First-principles data

Formula & Symmetry & Case & Functional & Remark & Result \\
\hline
TaNbC$_2$ & No. 187 & at 3 GPa & r2SCAN+rVV10 & - & electronic density of states at the Fermi level N(E$_F$) 0.340 states/eV per atom; average Fermi velocity 5.681 10⁵ m/s \\
NaCl-type HgTe & - & - & PBE & - & electronic density of states at the Fermi level N(E$_F$) 0.638 states/eV per atom; average Fermi velocity 7.536 10⁵ m/s \\
Tl2TaNbS5O & Pmmm & - & PBE & doubtful & electronic density of states at the Fermi level N(E$_F$) 0.216 states/eV per atom \\
Ti$_2$S$_3$O & No. 38 & - & r2SCAN & - & electronic density of states at the Fermi level N(E$_F$) 0.064 states/eV per atom \\